{"compound": "Sr2Pd6Ge3", "space_group": "P31m", "system": "Sr-site Zr, sublattice concentration 1/6", "method": "OFR2", "remark": "doubtful: it includes the strain energy of another functional's geometry", "substitutional energy [eV]": 0.60}
{"compound": "Th3P4-type U3Sb4", "system": "Sb-site Ge, 3.12% Ge doping", "method": "PBEsol", "remark": "doubtful: the moment doesn't fit the electron count, so bands are partly filled on this k-mesh", "total spin magnetic moment of the cell [μ_B]": 46.86, "largest local spin magnetic moment μ_spin [μ_B]": 1.844}
{"compound": "Hf2ZrS4Se2", "space_group": "P-3m1", "method": "HSE06+D3(BJ)", "computed widest band gap in the vicinity of the Fermi level [eV]": 0.775, "computed highest occupied to lowest unoccupied eigenvalue gap [eV]": 0.775}
{"compound": "Al2BPAs2", "space_group": "P3m1", "system": "(11-20)-oriented surface, film thickness 5.6 Å", "method": "HISS+SOC", "VBM depth below vacuum [eV]": 5.35}
{"compound": "Al3In3Ga2P2As6", "space_group": "Cm", "method": "r2SCAN0", "remark": "doubtful: it includes the strain energy of another functional's geometry", "ΔH_mix relative to In3GaPAs3 (P3m1) and Al3GaPAs3 (P3m1) [meV atom⁻¹]": 0.678}
{"compound": "Zr2FePd", "space_group": "P4/mmm", "system": "(110)-oriented surface, film thickness 6.8 Å", "method": "r2SCAN", "electron work function [eV]": 3.83}
{"compound": "SrAu2Ag2", "space_group": "I4/mmm", "method": "r2SCAN", "density of states within about 0.2 eV of the Fermi energy [states/eV per atom]": 0.357}
{"compound": "Rh8Pt3", "space_group": "C2/m", "system": "Rh-site Au (site 1 of 4), sublattice concentration 1/24", "method": "PET-OMat-S (machine-learned potential)", "substitutional energy [eV]": 0.61}
{"compound": "Mg3Cd2Zn3O8", "space_group": "P3m1", "system": "neutral Mg vacancy defect (site 1 of 3), 48-atom simulation cell, with respect to the elemental phases", "method": "MACE-MPA-0 (machine-learned potential)", "defect formation enthalpy ΔHf [eV]": 6.54}
{"compound": "MoZn3", "space_group": "P63/mmc", "system": "(0001)-oriented surface, film thickness 4.4 Å", "method": "r2SCAN+D3(BJ)-ATM", "γ_surf [J/m²]": 1.85}
{"compound": "YRh2Ga2", "space_group": "Cmme", "system": "Ga-site In (4-fold site), sublattice concentration 1/12", "method": "r2SCAN+SOC", "density of states within about 0.4 eV of the Fermi energy [states/eV per atom]": 0.470}
{"compound": "Y8GaAl2", "space_group": "P-1", "method": "HSE06", "density of states within about 0.4 eV of the Fermi energy [states/eV per atom]": 0.772}
{"compound": "TaAu2Cu", "space_group": "P4mm", "system": "(110)-oriented surface, film thickness 10.1 Å", "method": "r2SCAN+SOC", "remark": "doubtful: it includes the strain energy of another functional's geometry", "γ_surf [J/m²]": 1.73}
{"compound": "Tl2SiSe3", "space_group": "P-1", "system": "neutral Se-on-Tl antisite (8-fold site), 36 atoms per supercell", "method": "r2SCAN", "computed highest occupied to lowest unoccupied eigenvalue gap [eV]": 0.000}
{"compound": "Co3Ag2Al", "space_group": "C2/m", "system": "(100) surface, 12.2 Å film", "method": "PBEsol", "electron work function [eV]": 4.35}
{"compound": "CdZn2S3", "space_group": "Cm", "system": "neutral Zn vacancy defect (site 4 of 4), 36 atoms per supercell", "method": "r2SCAN", "remark": "doubtful: the moment doesn't fit the electron count, so bands are partly filled on this k-mesh", "computed widest band gap in the vicinity of the Fermi level [eV]": 2.146, "computed highest occupied to lowest unoccupied eigenvalue gap [eV]": 0.000}
{"compound": "VRh2Ga", "space_group": "I4/mmm", "system": "(100) surface, 5.9 Å film", "method": "HISS", "remark": "doubtful", "electron work function [eV]": 4.33}
{"compound": "Ni2V2O7", "space_group": "C2/m", "system": "O-site N (2-fold site), sublattice concentration 1/21", "method": "HSE06", "computed widest band gap in the vicinity of the Fermi level [eV]": 1.780, "computed highest occupied to lowest unoccupied eigenvalue gap [eV]": 0.000, "total spin magnetic moment of the cell [μ_B]": 11, "largest local spin magnetic moment μ_spin [μ_B]": 1.737}
{"compound": "Cd3HgSe4", "space_group": "Pm", "system": "neutral Cd-on-Hg antisite, in-plane biaxial strain of -1.2%, (100) orientation (parent hexagonal {0001}), 32-atom simulation cell, elemental phases as reference", "method": "optB88-vdW", "remark": "doubtful: it includes the strain energy of another functional's geometry", "defect formation enthalpy ΔHf [eV]": -1.02}
{"compound": "BaCu2GaS4", "space_group": "I-42m", "method": "PET-OMAD-S (machine-learned potential)", "wavenumber of the lowest-lying optical phonon at the Brillouin zone centre (negative if imaginary) [cm⁻¹]": 58.18}
{"compound": "ZnIrF6", "space_group": "R-3", "system": "neutral Cu interstitial, 32 atoms per supercell", "method": "vdW-DF", "total spin magnetic moment of the cell [μ_B]": 3, "largest local spin magnetic moment μ_spin [μ_B]": 0.482}
{"compound": "AgRh3NiPt4", "space_group": "Fmm2", "method": "r2SCAN", "total magnetic moment per atom [Bohr magnetons per atom]": 0.61}
{"compound": "Cd4SnS5", "space_group": "I4/mmm", "system": "neutral Cd vacancy defect (site 2 of 2), 50-atom simulation cell, with respect to the elemental phases", "method": "r2SCAN+D3(BJ)-ATM", "defect formation enthalpy ΔHf [eV]": 1.08}
{"compound": "La2Pd2Au3", "space_group": "C2/m", "method": "r2SCAN", "average volume per atom [Å³ per atom]": 21.7}